## Mg3VO4 [Cmmm], Ta substituting for V, 1 in 4
optB88-vdW results
net spin moment of the cell: 0.018 μB
largest spin moment on one atom: 2.404 μB

## Rb2Cd2OSeS [P-1]
HSE06 results
energy of mixing from Rb2Cd2OSe2 and Rb2Cd2OS2 in the C2/m structure: 1.806 meV/atom

## In3Ga3PSb5 [Cm], point defect Hg_In (next to 1 P and 3 Sb), 1 in every 9 substituted
r²SCAN results
substitution energy: 0.93 eV

## Rh2Sn3 [P63/mmc], (11-20) facet, slab thickness = 8.3 Å
PET-MAD-S 1.6 (machine-learned potential) results
surface energy: 1.17 J/m2

## Rb2AgVSe4 [Fddd]
HSE06 results
computed widest gap near the Fermi level: 2.027 eV
computed gap between filled and empty levels: 2.027 eV

## Co3CuAl4 [P4/mmm], (110) facet, slab thickness = 4.0 Å
HSE06 results
work function: 4.61 eV

## LaPd4Sn6 [I-42m]
PBEsol results
energy of formation: -0.55 eV/atom

## BaSrCuGe [R3m], (11-20) surface, 10.8 Å film
HSE06 results
work function: 2.69 eV